Calculated properties

rev-vdW-DF2 predicts that the bond scission of adsorbed CH2 that gives CH* and H* on ruthenium (10-11) (remark: not checked against measurements) has a ΔE_rxn (species adsorbed separately) of -0.92 eV. harmonic transition-state theory on rev-vdW-DF2 gives the step in which adsorbed CCHO and adsorbed O react to give adsorbed CCO and adsorbed OH on Mo(321) (remark: this method missed its lab check on barriers) a common logarithm of the rate constant of the forward reaction in s⁻¹ per site, at 200 °C and unit coverages of -2.7, a common logarithm of the rate constant of the forward reaction in s⁻¹ per site, at 300 °C and unit coverages of 0.1, a common logarithm of the rate constant of the forward reaction in s⁻¹ per site, at 400 °C and unit coverages of 2.0 and a log10 of the backward rate constant in site⁻¹ s⁻¹ at 300 °C and unit coverages of 5.5. HSE06 on r2SCAN geometries gives an O atom (bonded to 2 Ga and 2 Zn; 3.00 Å from the defect) at an O vacancy (charge 0; the missing O was bonded to 1 In, 2 Ga and 1 Zn; nearest metals Ga at 1.6 Å, Ga at 1.7 Å, Zn at 1.8 Å, In at 2.8 Å and Ga at 3.2 Å) in amorphous InGaZnO_x (In/Ga/Zn molar ratio 1/3/6) (remark: such values missed their lab check; a learned potential made the glass) a ¹⁷O QCC (C_Q) of 2.82 MHz. HSE06 on r2SCAN geometries predicts that an O atom (bonded to 2 Ga and 1 Zn; 3.03 Å from the defect) at an O vacancy holding two H (charge +2; as one H on metal and a hydroxyl; the missing O was bonded to 3 Ga; nearest metals Ga at 1.6 Å, Ga at 2.0 Å, Ga at 2.3 Å, Zn at 3.1 Å and Ga at 3.2 Å) in amorphous gallium zinc oxide with an atomic Ga:Zn ratio of 2:1 (remark: such values missed their lab check; a learned potential made the glass; the sign means little, as η is near 1) has a ¹⁷O QCC (C_Q) of -4.91 MHz. DFT (r2SCAN) gives interstitial B in monoclinic HfO2 (P21/c) (net spin 1 μB at charge -2 and 0 μB at charge -3, in a metastable form at charge -3) (remark: one charge is never the lowest (negative U); such values missed their lab check) a structural relaxation energy of the q = -2 state from the atomic positions of the q = -3 state of 0.98 eV, a S_HR in charge state -2, from the geometry of charge state -3 of 29, an effective harmonic phonon energy of the q = -2 potential energy curve in the -2/-3 configuration coordinate diagram of 27 meV, a structural relaxation energy of the q = -3 state from the atomic positions of the q = -2 state of 0.93 eV, a S_HR in charge state -3, from the geometry of charge state -2 of 27 and an effective harmonic phonon energy of the q = -3 potential energy curve in the -2/-3 configuration coordinate diagram of 27 meV. PBEsol on r2SCAN geometries gives Mo migration by the interstitial mechanism in TiSi2 (Fddd) (axes a < b < c) (remark: not checked against measurements) a migration barrier in all three dimensions of 1.24 eV, a dissolution energy of Mo at the rate-limiting saddle point (reference: bulk molybdenum) of 4.16 eV, a relative energy of the true interstitial configuration, referenced to the most stable configuration with the atom on a host site of 0.20 eV and a direct interstitial hopping barrier (no intermediate substitutional configuration) of 1.04 eV. DFT (r2SCAN) predicts that a Si dangling bond (backed by three O) with added H near the interface of SiO2 on Si0.75Ge0.25(110) strained to Si (a-SiO2 side of interface 2, d = 4.3 Å) (remark: one site in one model; a lower structure may be missing; the same calculation in HSE06 missed its lab check) has an E_pass (vs. H2 molecules, E_F at Si0.75Ge0.25 midgap, exothermic if negative) of -1.90 eV. HSE06 ΔSCF on r2SCAN+rVV10 geometries gives a Si atom (in Cl3Si; bonded to 3 Cl, and to O of the surface) of reacted SiCl4 (split into Cl3Si (on Al and O) and Cl (on Al)) on bare α-Al2O3 (0001) substrate (0.73 nm⁻² coverage) (remark: not checked against measurements; other products may be lower) a XPS chemical shift of Si 2p3/2 vs. Si bonded to 4 Cl in SiCl4(g) of -1.31 eV. ωB97X-D3(BJ) gives the gas-phase ligand exchange SiH(CH3)3 + Si2H6 → SiH2(CH3)2 + CH3SiH2SiH3 a r(Si–H) for the bond formed in the first product of 1.49 Å, a Mayer bond order of the first product's new silicon–hydrogen bond of 0.95, a Hirshfeld charge of Si in the first product of 0.34 e, a new Si–C bond length in the second product of 1.88 Å, a BO_Mayer(Si–C) of the new bond in product 2 of 1.11 and a Hirshfeld partial charge on Si at the reaction center of the second product of 0.23 e. LAK on r2SCAN geometries gives a Zn atom (neighbours O at 1.96, 1.97, 2.01 and 2.17 Å; nearest metal Ga at 2.99 Å; 2.08 Å from the defect) at an O vacancy (charge +1; the missing O was bonded to 1 In, 1 Ga and 2 Zn; nearest metals Ga at 1.8 Å, Zn at 2.1 Å, Zn at 2.1 Å, In at 2.7 Å and In at 3.2 Å) in non-crystalline InGaZnO4 (remark: a learned potential made the glass; this form is never the stable one in HSE06) a N_s↑ − N_s↓ in the atom's PAW sphere of 0.015 electrons, a p-projected spin density integrated over the atomic PAW sphere of 0.015 electrons and an on-site d spin population (PAW sphere) of 0.011 electrons. transition-state theory on HSE06-D3(BJ)//r2SCAN+rVV10 (no better than guessing on published processes) predicts that the initial uptake of bis(ethylcyclopentadienyl)ruthenium after the inhibitor acetic acid (100 Pa; a layer with a one-molecule gap in each cell wherever it stays, which leaves SiOCH with none) on Cu2O(100) with 5.6 bridging OH per nm² (a model of copper's native oxide) versus methylated amorphous SiO2 (a model of SiOCH), with 2.8 Si-CH3 and 1.4 OH per nm² (precursor at 10 Pa) (remark: r2SCAN+rVV10 missed its lab check on sticking probabilities; first steps on ideal surfaces, not a film's selectivity; one patch of a glass that a learned potential made; the slab may have a lower form; this approach missed its lab check on selectivity; uptake on SiOCH may be too high; uptake on oxidised Cu may be too low) has a log10 of the uptake rate on oxidised Cu over that on SiOCH at 250 °C of -0.2 and a log10 of the uptake rate on oxidised Cu over that on SiOCH at 350 °C of -1.0. CCSD(T)//ωB97X-D3(BJ) predicts that the gas-phase dissociative ionization e⁻ + PtBr(CO) → PtBr⁺ + CO + 2 e⁻ (remark: not checked against measurements) has a thermochemical threshold at 0 K of 11.82 eV. rev-vdW-DF2 gives an ordered monolayer of the phosphonic acid C18H39O3P (R-PO(OH)2 → RPO3H* + ½ H2, R = octadecyl) on clean Cu(100) (3.94 molecules per square nanometre, with 1 in the computational cell) (remark: this kind of calculation missed its lab check) a SAM thickness (uncoated surface's top atom to molecules' top atom, H atoms excluded) of 18.5 Å. B2GP-PLYP-D3(BJ)//ωB97X-D3(BJ) gives gaseous CoBr (name: cobalt monobromide) (remark: not checked against measurements; a ground state's spin is unsure; spin-contaminated; an electronic state is unsure) an anion vertical detachment energy of 1.88 eV. ωB97M-V without VV10//ωB97X-D3(BJ) gives gaseous NbO(NH2)2 (name: diamidooxoniobium) (remark: not checked against measurements) an average static electronic dipole polarizability of 9.93 Å^3. PBE0-D3(BJ)//ωB97X-D3(BJ) gives F⁺ fragment ion production via e⁻ + AsF3 → AsF2 + F⁺ + 2e⁻ in the gas phase (remark: not checked against measurements) a thermochemical threshold at 0 K of 22.26 eV. ωB97M-V//r2SCAN+rVV10 predicts that AlMe2(OiPr) adsorbed on β-Si3N4(0001) with 6.0 F and 6.0 NH per nm² (coverage 0.67 per nm², reacted: split into AlC4H10OF (with F from the surface, on F) and CH3 (on Si), 1 Al-C bond opened) (remark: not checked against measurements; counts from the monomer, though the vapour can be largely dimers; other products may be lower) has a reactive adsorption energy from the gas (negative if exothermic) of -1.40 eV. r2SCAN + harmonic transition-state theory predicts that normal In-O bond near the interface of a-HfO2 on a-InGaZn4O7 (0.7 Å into the amorphous InGaZn4O7 from interface 2, total charge 0, reaction: In-O + H2 → In-H + H-O) (remark: one path at one site in one model; only H's modes are counted; no tunnelling; not checked against measurements) has a H/D KIE for the forward step at 125 °C of 2.2, a H/D KIE for the forward step at 400 °C of 2.0, a hydrogen-to-deuterium isotope effect on the backward reaction rate at 125 °C of 3.6 and a hydrogen-to-deuterium isotope effect on the backward reaction rate at 400 °C of 2.4. rev-vdW-DF2//r2SCAN+rVV10 predicts that Si(111) with a full top-site Cl termination (one Cl per top Si atom) after adsorbing 1.7 Cl per nm² (A = 1.15 nm² per surface cell) (remark: a rebuilt layer, which a real surface needn't reach; r2SCAN+rVV10 missed its lab check on level shifts) has a ΔE_vac vs. the unmodified surface (referenced to the potential deep in the slab) of 0.17 eV. LAK + Boltzmann transport with a constant mean free path predicts that YPt2Si (Pnma) (r2SCAN-optimized geometry, lattice parameters a > b > c) (remark: not checked against measurements) has a transverse ordinary magnetoresistance Δρ/ρ_0 (three-axis mean, B × mean free path = 100 T·nm) of 1.5 %, a transverse ordinary magnetoresistance Δρ/ρ_0 (three-axis mean, B × mean free path = 1000 T·nm) of 47 %, an orbital Δρ/ρ (B ∥ I, three-axis average, Bℓ = 100 T nm) of 1.0 % and an orbital Δρ/ρ (B ∥ I, three-axis average, Bℓ = 1000 T nm) of 27 %. hybrid DFT (HSE06) predicts that P on S's site in zinc-blende CdS (F-43m) (remark: not checked against measurements) has a maximum stable charge state of 2 e and a lower end of the stable charge-state range of -1 e. r2SCAN ΔSCF on r2SCAN+rVV10 geometries predicts that a C atom (in C4F6; bonded to F and 2 C; one of 2 alike) of reacted octafluorocyclobutane (split into C4F6 (on Ta) and 2 × F (on Ta)) on clean cubic TaN(100) in a distorted geometry (0.65 nm⁻² coverage) (remark: not checked against measurements; the thin slab distorts; the surface is metastable, as it has a lower form; the slab is probably too thin, so it may be 0.4 eV off; other products may be lower) has a core-level C 1s binding-energy shift (relative to C bonded to 2 F and 2 C in gaseous C4F8, after adding the adsorbate-free surface's work function) of -5.95 eV, an initial-state part of the C 1s shift (relative to C bonded to 2 F and 2 C in gaseous C4F8, after adding the adsorbate-free surface's work function) of -1.97 eV and a final-state (screening) part of the C 1s shift (relative to C bonded to 2 F and 2 C in gaseous C4F8, after adding the adsorbate-free surface's work function) of -3.98 eV. r2SCAN + defect scattering theory predicts that off-center substitutional N at the Pt site in platinum silicide (Pnma) (remark: not checked against measurements; the crystal distorts easily, so it may depend on the cell) has a direction-averaged residual resistivity per atomic percent in the dilute limit of 40.5 μΩ cm per at.%. DFT (PBEsol) predicts that wurtzite AlN with Ga on 33.3% of the cation sites (stress-free, one quasi-random Al32Ga16N48 cell) has a unit-cell dimension a of 3.134 Å and a unit-cell edge c of 5.060 Å.